Simulation summary

Ca5GdF12 (space group R32); r2SCAN meta-GGA (remark: the magnetic order is undecided); net spin moment: 0.37 μB/atom
Mg4W3O14 (space group C2/c); r2SCAN+U; net spin moment: 0.00 μB/atom
Nb2PdS6 (space group C2/m); r2SCAN+rVV10; net spin moment: 0.00 μB/atom
La2O (space group P4/mmm); r2SCAN meta-GGA; net spin moment: 0.00 μB/atom